Simulation summary

Substitutional Ni on the Zn site (NiZn) (site 1 of 2) in ordered Mg0.5Zn0.5Se in Cm, no. 8 (in-plane biaxial strain of +0.8%, (10-10) orientation (pseudocubic {211}), 1-in-8 substitution) was studied in N12, where its net spin moment of the cell equals 2.001 μB and its largest spin moment on one atom equals 1.137 μB.
Within r²SCAN+D3(BJ), substitutional F on the S site (FS) in WMoSSe3 in R3m, no. 160 (1 out of 4) (remark: doubtful) is found to have a net spin moment of the cell of 0.125 μB and a largest spin moment on one atom of 0.043 μB.
Within DFT (r2SCAN), substitutional Nb on the U site (NbU) in Na4UO5 in I4/m, no. 87 (1 out of 4) (remark: doubtful) is found to have a net spin moment of the cell of 0.244 μB and a largest spin moment on one atom of 0.046 μB.
Within DFT (r2SCAN), a neutral Y-on-Li antisite (YLi) in Cs2LiYI6 in Fm-3m, no. 225 (40-atom host supercell) is found to have a net spin moment of the cell of 2 μB and a largest spin moment on one atom of 0.522 μB.
Bi substituting for Zr in Hf3ZrO8 in I-42m (1 in 5) was studied in DFT (r2SCAN), where its net spin moment of the cell equals 1 μB and its largest spin moment on one atom equals 0.156 μB.
Within r²SCAN+D3(BJ), a neutral P-on-Ga antisite (PGa) (site 3 of 3) in InGa5P6 in Pmm2, no. 25 (24-atom host supercell) (remark: doubtful) is found to have a net spin moment of the cell of 0.157 μB and a largest spin moment on one atom of 0.020 μB.
Substitutional I on the Te site (ITe) in NaGaTe2 in I-42d, no. 122 (1 out of 16) was studied in DFT-PBEsol (remark: doubtful: the moment doesn't fit the electron count, so bands are partly filled on this k-mesh), where its net spin moment of the cell equals 0.749 μB and its largest spin moment on one atom equals 0.095 μB.
Within r²SCAN-L, substitutional Re on the In site (ReIn) in 3R-CuInO2 (1 out of 7) (remark: doubtful: the moment doesn't fit the electron count, so bands are partly filled on this k-mesh) is found to have a net spin moment of the cell of 2.889 μB and a largest spin moment on one atom of 2.270 μB.
Within DFT-PBEsol, substitutional Te on the Cu site (TeCu) in 3R β-CuCNS in R3m, no. 160 (1 out of 8) is found to have a net spin moment of the cell of 1 μB.
Pt substituting for Mg in Mg2SiO4 in Fd-3m (1 in 16) was studied in MS1, where its net spin moment of the cell equals 1.999 μB and its largest spin moment on one atom equals 1.263 μB.
Within DFT-PBEsol, substitutional Zr on the Sr site (ZrSr) in cubic SrTiO3 (12.5% Zr-doped) (remark: doubtful: the moment doesn't fit the electron count, so bands are partly filled on this k-mesh) is found to have a net spin moment of the cell of 0.667 μB and a largest spin moment on one atom of 0.281 μB.
Ge substituting for Ga in InMn2GaO6 in R3 (1 in 4) was studied in DFT-PBEsol, where its net spin moment of the cell equals 33 μB and its largest spin moment on one atom equals 3.918 μB.
Within r²SCAN+rVV10, Ta substituting for Mg in antifluorite Mg2Ge in Fm-3m (1 in 32) (remark: doubtful: the moment doesn't fit the electron count, so bands are partly filled on this k-mesh) is found to have a net spin moment of the cell of 2.288 μB and a largest spin moment on one atom of 1.020 μB.
A neutral Ge monovacancy (VGe) (site 2 of 7) in Sn5Ge7 in P3m1, no. 156 (36-atom host supercell) was studied in DFT (r2SCAN) (remark: doubtful), where its net spin moment of the cell equals 0.222 μB and its largest spin moment on one atom equals 0.027 μB.
Substitutional Mn on the Zn site (MnZn) in LiNbO3-type ZnTiO3 (25% Mn-doped) was studied in r²SCAN+rVV10, where its net spin moment of the cell equals 5 μB and its largest spin moment on one atom equals 4.431 μB.
Substitutional Pb on the In site (PbIn) (next to 1 P and 3 S) in In5P3S3 in Pm, no. 6 (1 out of 15) was studied in DFT (LDA) (remark: doubtful: the moment doesn't fit the electron count, so bands are partly filled on this k-mesh), where its net spin moment of the cell equals 0.544 μB and its largest spin moment on one atom equals 0.128 μB.
Substitutional Zr on the Nb site (ZrNb) in Mg3Nb6O11 in P-3m1, no. 164 (1 out of 12) was studied in DFT-PBEsol (remark: doubtful: the moment doesn't fit the electron count, so bands are partly filled on this k-mesh), where its net spin moment of the cell equals 0.875 μB and its largest spin moment on one atom equals 0.083 μB.
Within DFT-PBEsol, a neutral K vacancy (site 2 of 2) in RbK2LaI6 in R3 (30-atom cell) is found to have a net spin moment of the cell of 1 μB and a largest spin moment on one atom of 0.122 μB.
Within MS0, a neutral Mn monovacancy (VMn) in Mn2Cr3FeO8 in R-3m, no. 166 (28-atom host supercell) (remark: doubtful: the moment doesn't fit the electron count, so bands are partly filled on this k-mesh) is found to have a net spin moment of the cell of 9.59 μB and a largest spin moment on one atom of 4.331 μB.
Within DFT-PBEsol, a neutral Ni monovacancy (VNi) (site 2 of 2) in MgNi4O8 in R-3m, no. 166 (26-atom host supercell) (remark: doubtful: the moment doesn't fit the electron count, so bands are partly filled on this k-mesh) is found to have a net spin moment of the cell of 3.274 μB and a largest spin moment on one atom of 1.253 μB.
Within BEEF-vdW, substitutional Zn on the Zr site (ZnZr) in zircon (ZrSiO4) (1 out of 6) (remark: doubtful: the moment doesn't fit the electron count, so bands are partly filled on this k-mesh) is found to have a net spin moment of the cell of 1.786 μB and a largest spin moment on one atom of 0.152 μB.
Within HISS, a neutral N-on-C antisite (NC) in Ti4CrCN4 in R-3m, no. 166 (40-atom host supercell) is found to have a net spin moment of the cell of 6.93 μB and a largest spin moment on one atom of 2.535 μB.
Within DFT (r2SCAN), a neutral Cl monovacancy (VCl) (site 2 of 2) in Rb4HCl2Br in P2/m, no. 10 (32-atom host supercell) is found to have a net spin moment of the cell of 1 μB and a largest spin moment on one atom of 0.017 μB.
Within r²SCAN+rVV10, substitutional Sc on the Ta site (ScTa) in Ba2LaTaO6 in C2/m, no. 12 (1 out of 4) is found to have a net spin moment of the cell of 2 μB and a largest spin moment on one atom of 0.292 μB.
Within DFT-PBEsol, Mn substituting for Ti in TiO2-II in Pbcn (1 in 8) is found to have a net spin moment of the cell of 3 μB and a largest spin moment on one atom of 2.454 μB.
A neutral P monovacancy (VP) (next to 3 Ga and 1 In) in InGa2P3 in P2, no. 3 (24-atom host supercell) was studied in DFT (r2SCAN) (remark: doubtful), where its net spin moment of the cell equals 0.333 μB and its largest spin moment on one atom equals 0.048 μB.
Ta substituting for Ti in β-Al2TiO5 in Cmcm (1 in 6) was studied in DFT (r2SCAN) (remark: doubtful), where its net spin moment of the cell equals 1 μB.
Within DFT (r2SCAN), a neutral Cu interstitial defect (Cu(i)) in Gd3AlO6 in Cmc21, no. 36 (40-atom host supercell) is found to have a net spin moment of the cell of 85 μB and a largest spin moment on one atom of 6.846 μB.
Substitutional Mn on the Cr site (MnCr) in CrF5 in Pbcm, no. 57 (1 out of 4) was studied in LDA+U, where its net spin moment of the cell equals 5 μB and its largest spin moment on one atom equals 2.132 μB.
Within DFT (LDA), substitutional Co on the Mg site (CoMg) in trirutile-type MgTa2O6 (1 out of 4) is found to have a net spin moment of the cell of 3.001 μB and a largest spin moment on one atom of 2.517 μB.
A neutral Mg monovacancy (VMg) (site 1 of 2) in Mg2Cd3ZnSe6 in Cm, no. 8 (36-atom host supercell) was studied in DFT-PBEsol (remark: doubtful), where its net spin moment of the cell equals 0.496 μB and its largest spin moment on one atom equals 0.069 μB.
Substitutional Ta on the Sr site (TaSr) in SrCaGe in P31m, no. 157 (1 out of 9) was studied in DFT-PBEsol, where its net spin moment of the cell equals 0.913 μB and its largest spin moment on one atom equals 0.186 μB.